First-principles data

With DD-PBE0 on HSE06 geometries, we obtain for the La-Sn pair (La_Hf–Sn_Hf) in monoclinic hafnium dioxide [P2₁/c] (charge 0, spin 1/2, about C1 symmetry, nucleus: Hf with 7 O at 2.00 to 2.34 Å, 2.17 Å from the atom with the most spin) a net unpaired spin inside the atomic Voronoi polyhedron of -0.014 electrons. With r²SCAN on HSE06 geometries, we obtain for a Pt dopant on a Si site in 4H-carborundum (4H polytype, charge 0, spin 1, on the hexagonal site of Si, about Cs symmetry, nucleus: C with 4 Si at 1.88 to 1.89 Å, 4.76 Å from the atom with the most spin, mean of 4 alike) (remark: the ground state is unsure) a net unpaired spin inside the atomic Voronoi polyhedron of 0.022 electrons.